First-principles data

## CaMgTe₂O₆ (C2/c)
DFT (r2SCAN) results
rms displacement of Ca along the a axis at 298 K: 0.097 Å
root-mean-square displacement of calcium atoms along b at 298 K: 0.093 Å
rms displacement of Ca along c at 298 K: 0.111 Å
rms displacement of Mg along the a axis at 298 K: 0.133 Å
root-mean-square displacement of magnesium atoms along b at 298 K: 0.100 Å
rms displacement of Mg along c at 298 K: 0.113 Å

## ThAs2 (Pnma)
HSE06+SOC results
c-axis electrical conductivity per relaxation time σ/τ of the undoped material at 300 K: 7.8 ×10¹⁸ per Ω m s
c-axis electrical conductivity per relaxation time σ/τ of the undoped material at 600 K: 9.6 ×10¹⁸ per Ω m s
c-axis electrical conductivity per relaxation time σ/τ of the undoped material at 900 K: 13 ×10¹⁸ per Ω m s

## Sr₅As₂OS (P4/mmm)
r2SCAN+rVV10 results
phonon free energy at 50 K: 25 meV/atom
phonon free energy at 100 K: 19 meV/atom
phonon free energy at 200 K: -6 meV/atom
phonon free energy at 298 K: -43 meV/atom
phonon free energy at 600 K: -198 meV/atom
phonon free energy at 1000 K: -463 meV/atom

## SrCuScSeS2 (Cmcm), holes
r2SCAN+SOC results
remark: The undoped crystal's own electrons and holes change the coefficient by 10 μV/K or more up to 10¹⁸ per cm³ at 900 K, and the second set's often at heavier doping and lower temperature too. Those values hang on the gap, and on giving electrons and holes the same relaxation time. r2SCAN usually makes a gap too narrow. HSE06 gives these bands a gap of 1.68 eV
maximum PF/τ at 300 K with a Seebeck coefficient of at least 100 μV/K in magnitude: 8.7 ×10¹⁰ W/(m K² s)